Simulation summary

the aqueous conversion of [Sn(C2O4)2(H2O)2] (octahedral, singlet, ligand bound by 4 carboxyl O) to [Sn(C2O4)2(H2O)3] (pentagonal bipyramidal, singlet, ligand bound by 4 carboxyl O) (balanced by liquid water; ligand, in any protonation state: oxalate) was studied in r2SCAN-D4/SMD//B3LYP-D4 with no outer waters (remark: not checked against measurements), where its standard Gibbs energy change (ΔG°, 25 °C) equals 8.0 kJ/mol.
Within r2SCAN-D4/SMD//B3LYP-D4 with no outer waters, the aqueous conversion of [Ba(C3H3O4)(H2O)8]⁺ (capped square antiprismatic, singlet, ligand bound by 1 carboxyl O, protonated at carboxyl O) to [Ba(C3H3O4)(H2O)7]⁺ (dodecahedral, singlet, ligand bound by 1 carboxyl O, protonated at carboxyl O) (balanced by liquid water; ligand, in any protonation state: malonate) (remark: not checked against measurements) is found to have a standard Gibbs energy change (ΔG°, 25 °C) of -5.7 kJ/mol.